[r2SCAN+rVV10] Sr2SnSe4 (#14): formation energy relative to the convex hull = 37 meV/atom, atomisation energy per atom = 4.11 eV/atom, volumetric mass density = 4.92 g/cm³, spin-orbit-corrected formation energy per atom = -1.515 eV/atom
[r2SCAN+rVV10] Hf2TiSe6 (#12): E_form = -1.44 eV/atom
[r2SCAN+rVV10] CeAuI5 (#15): band center ε_5p − E_VBM of occupied I states = -1.58 eV
[r2SCAN] Sc3Se2S (#71): bulk modulus B = 90 GPa
[r2SCAN] Lu2WO6 (#19): formation energy relative to the convex hull = 25 meV/atom, atomisation energy per atom = 7.00 eV/atom, volumetric mass density = 9.34 g/cm³, spin-orbit-corrected formation energy per atom = -3.248 eV/atom
[r2SCAN+rVV10] Y4NBr3Cl2 (#12): volume per atom = 24.0 Å^3/atom
[r2SCAN] Y2Ru3Zn (#166): volume per atom = 17.8 Å^3/atom
[r2SCAN] LaRh2AsP (P4/nmm): main component Vzz of the EFG tensor at La = -3.36 ×10²¹ V/m², η of the EFG at La = 0.00, magnitude of CQ(La) = 16.7 MHz, max. NQR freq. (La) = 3.59 MHz, main component Vzz of the EFG tensor at As = -0.47 ×10²¹ V/m², η of the EFG at As = 0.00
[HSE06] yavapaiite-type BaSn(PO4)2: computed bandgap energy = 5.94 eV; vs expt.: optical gap = 3.65 eV (UV absorption edge, UV-Vis absorption)
[r2SCAN] Mg3Si2As4 (#15): single-crystal elastic constant C44 = 41.7 GPa, single-crystal elastic constant C55 = 43.7 GPa, single-crystal elastic constant C66 = 17.4 GPa, single-crystal elastic constant C15 = 6.8 GPa, single-crystal elastic constant C25 = -3.8 GPa, single-crystal elastic constant C35 = -2.6 GPa
[r2SCAN+rVV10] SrIrGe (#129): average volume of strontium atoms by Bader partitioning = 23.7 Å^3, average volume of iridium atoms by Bader partitioning = 21.0 Å^3, average volume of germanium atoms by Bader partitioning = 27.2 Å^3
[r2SCAN] ordered Hf0.75Ti0.25P (#156): bulk modulus B = 148 GPa